Computed values

Q: What does PBEsol give for B2AlP2Sb (space group #156)?
A: The calculated band gap Eg is 0.22 eV.

Q: What does PBEsol give for B2PSb (space group #115) (at 8 GPa)?
A: The lowest optical phonon frequency at Γ (imaginary shown as negative) is 196.5 cm⁻¹, the orientation-averaged phonon thermal conductivity at 300 K is 247.6 W/m-K, the lattice contribution to the thermal conductivity normal to the c axis at 300 K is 285.0 W/m-K, the lattice contribution to the c-axis thermal conductivity at 300 K is 172.8 W/m-K and the mean phonon thermal conductivity κph at 300 K, excluding phonon-isotope scattering is 327.2 W/m-K.

Q: What does PBEsol give for zinc-blende Si0.5Ge0.5 (space group #216)?
A: The arithmetic mean of the Voigt and Reuss shear moduli is 57.67 GPa, the VRH-averaged elastic modulus E is 139.9 GPa, the c11 is 138.6 GPa, the c12 is 52.51 GPa, the c44 is 70.14 GPa and the maximum zone-centre vibrational frequency of the computational cell is 406.6 cm⁻¹.

Q: What does PBE give for rock-salt RbH (space group #225)?
A: The arithmetic mean of the Voigt and Reuss shear moduli is 8.55 GPa, the VRH-averaged elastic modulus E is 20.51 GPa, the c11 is 24.13 GPa, the c12 is 5.03 GPa and the c44 is 7.94 GPa.